Calculated properties

silicon (111) surface, fully hydrogen-terminated with one H per top Si atom, after adsorbing 5.2 HF per nm², 1.15 nm² supercell by r2SCAN+rVV10 (remark: a rebuilt layer, which a real surface needn't reach) → mean Bader charge (added F bonded to 1 Si) -0.87 e, mean F-Si bond length (added F bonded to 1 Si) 1.591 Å
a rearranged form of bare monoclinic HfO2(001), after adsorbing 2.8 HCl per nm², 1.05 nm² cell by r2SCAN+rVV10 → mean Bader charge (added H bonded to 1 O) 0.63 e, mean H-O bond length (added H bonded to 1 O) 0.976 Å
InP(110) surface carrying 16.3 adsorbed hydrogen atoms per nm², with no adsorbates beforehand, 1.47 nm² supercell by r2SCAN+rVV10 (remark: a rebuilt layer, which a real surface needn't reach) → mean Bader charge (added H bonded to 1 P) -0.50 e, mean H-P bond length (added H bonded to 1 P) 1.414 Å
copper (110) surface, bare before adsorption, with 11.2 × 10¹⁴ F atoms/cm² adsorbed, 0.72 nm² supercell by r2SCAN+rVV10 (remark: a rebuilt layer, which a real surface needn't reach) → mean Bader charge (added F bonded to 3 Cu) -0.71 e, mean F-Cu bond length (added F bonded to 3 Cu) 2.062 Å
HF/hydroxylated m-ZrO₂(1̄11), θ(HF) = 3.0 nm⁻², bridging OH before adsorption 4.5 nm⁻², 1.33 nm² supercell by r2SCAN+rVV10 (remark: a rebuilt layer, which a real surface needn't reach) → mean Bader charge (added H bonded to 1 O) 0.65 e, mean H-O bond length (added H bonded to 1 O) 0.986 Å
initially bare α-Al2O3(0001), after adsorbing 15.3 HCl per nm², 1.37 nm² cell by r2SCAN+rVV10 (remark: a rebuilt layer, which a real surface needn't reach) → mean Bader charge (added H bonded to 1 O) 0.62 e, mean H-O bond length (added H bonded to 1 O) 0.982 Å
initially bare TaN(100) in its cubic phase, after F-for-N substitution of 2.6 N per nm² at 3 F per N, 0.77 nm² supercell by r2SCAN+rVV10 (remark: r2SCAN+rVV10's magnetism here may be an artefact; the starting surface has a lower form) → mean Bader charge (added F bonded to 2 Ta) -0.73 e, mean F-Ta bond length (added F bonded to 2 Ta) 2.143 Å
originally adsorbate-free (111) facet of bixbyite Y₂O₃ after an uptake of 1.5 HCl per nm², 1.94 nm² supercell by r2SCAN+rVV10 → mean Bader charge (added Cl bonded to 3 Y) -0.82 e, mean Cl-Y bond length (added Cl bonded to 3 Y) 2.936 Å
β-Si3N4(0001) with 6.0 NH2 and 6.0 NH per nm², after replacing 0.7 NH2 per nm² by Br, 1.50 nm² cell by r2SCAN+rVV10 → mean Bader charge (added Br bonded to 1 Si) -0.76 e, mean Br-Si bond length (added Br bonded to 1 Si) 2.294 Å
AlN(10-10), with one NH2 on each top Al and one H on each top N, after adsorbing 8.6 HCl per nm², 0.93 nm² supercell by r2SCAN+rVV10 → mean Bader charge (added H bonded to 1 N) 0.47 e, mean H-N bond length (added H bonded to 1 N) 1.035 Å
NiAl(110) surface carrying 4.3 adsorbed fluorine atoms per nm², with no adsorbates beforehand, 0.92 nm² supercell by r2SCAN+rVV10 (remark: a rebuilt layer, which a real surface needn't reach) → mean Bader charge (added F bonded to 2 Al) -0.95 e, mean F-Al bond length (added F bonded to 2 Al) 1.828 Å
initially bare α-MoO3(010), after adsorbing 10.8 HF per nm², 1.29 nm² cell by r2SCAN+rVV10 (remark: a rebuilt layer, which a real surface needn't reach; the slab may be too thin) → mean Bader charge (added H bonded to 1 O) 0.66 e, mean H-O bond length (added H bonded to 1 O) 0.991 Å